Simulation summary

## rhombohedral TaMo3C2N2 [#166], same cell size and shape as Zr3TaC2N2
PBEsol results
calculated band gap: 0.00 eV

## orthorhombic CCoTS [#42], -3% strain applied along the [010] axis
PBEsol results
net moment: 0.00 μB per atom